DFT results

We ran LAK on r2SCAN geometries on a Ga atom (with a share of the trapped electrons; neighbours O at 1.91, 1.94, 2.09 and 2.25 Å; nearest metal Ga at 2.65 Å; 1.48 Å from the defect) at an O vacancy (charge 0; the missing O was bonded to 3 Ga; nearest metals Ga at 1.5 Å, Ga at 1.6 Å, Ga at 2.1 Å, Ga at 3.3 Å and Ga at 3.4 Å) in indium gallium oxide (amorphous, 1 In per 5 Ga) (remark: such values missed their lab check; a learned potential made the glass; the sign means little, as η is near 1) and found that its ⁷¹Ga QCC (C_Q) is -15.5 MHz and its η (EFG) is 0.88.
When a Ga atom (bonded to 4 O at 1.83 to 1.87 Å) (the 3rd highest in coupling of 3 such) in gallium zinc oxide (amorphous, 5 Ga per 1 Zn) (undefected host, quenched structure no. 7) is calculated with HSE06 on r2SCAN geometries (remark: such values missed their lab check; a learned potential made the glass), the ⁷¹Ga QCC (C_Q) is -11.7 MHz.
When a Ga atom (bonded to 4 O; 2.33 Å from the defect) at interstitial H (charge +1; as a hydroxyl; nearest metals Ga at 2.3 Å, Ga at 2.4 Å, Ga at 2.6 Å, Zn at 2.6 Å and Zn at 3.0 Å) in gallium zinc oxide (amorphous, 2 Ga per 1 Zn) is calculated with LAK on r2SCAN geometries (remark: such values missed their lab check; a learned potential made the glass), the ⁷¹Ga QCC (C_Q) is 14.4 MHz.
When a Ga atom (bonded to 4 O at 1.80 to 1.87 Å) (the higher in coupling of 2 such) in amorphous In-Ga oxide (In:Ga = 1:2) (defect-free, quenched sample 8) is calculated with HSE06 on r2SCAN geometries (remark: such values missed their lab check; a learned potential made the glass), the ⁷¹Ga QCC (C_Q) is 15.9 MHz.
When a Ga atom (bonded to 5 O; 2.42 Å from the defect) at an O vacancy holding two H (charge +2; as one H on metal and a hydroxyl; the missing O was bonded to 3 Ga; nearest metals Ga at 1.7 Å, Ga at 2.1 Å, Ga at 2.9 Å, Ga at 3.3 Å and Ga at 3.4 Å) in amorphous Ga2O3 is calculated with HSE06 on r2SCAN geometries (remark: such values missed their lab check; a learned potential made the glass), the ⁷¹Ga QCC (C_Q) is 15.9 MHz.
When a Ga atom (bonded to 5 O; 3.39 Å from the defect) at an O vacancy (charge +2; the missing O was bonded to 2 Ga and 1 Zn; nearest metals Ga at 2.1 Å, Ga at 2.4 Å, Ga at 2.8 Å, Ga at 3.0 Å and Zn at 3.2 Å) in amorphous In-Ga-Zn-O (In:Ga:Zn = 1:4:1) is calculated with LAK on r2SCAN geometries (remark: such values missed their lab check; a learned potential made the glass), the ⁷¹Ga QCC (C_Q) is -9.3 MHz.
We ran r²SCAN on a Ga atom (bonded to 4 O at 1.83 to 1.89 Å) (the lower in coupling of 2 such) in amorphous In-Ga-Zn-O (In:Ga:Zn = 3:2:1) (undefected host, quenched structure no. 8) (remark: such values missed their lab check; a learned potential made the glass) and found that its ⁷¹Ga QCC (C_Q) is -18.7 MHz and its η (EFG) is 0.61.
When a Ga atom (bonded to 4 O; 3.80 Å from the defect) at interstitial H (charge -1; as a hydroxyl; nearest metals Zn at 2.3 Å, Zn at 2.4 Å, Ga at 2.6 Å, Zn at 2.9 Å and Ga at 2.9 Å) in gallium zinc oxide (amorphous, 1 Ga per 1 Zn) is calculated with r²SCAN (remark: such values missed their lab check; a learned potential made the glass; metals trap two of the electrons; includes a lasting rearrangement of the glass), the ⁷¹Ga QCC (C_Q) is 16.3 MHz and the η (EFG) is 0.55.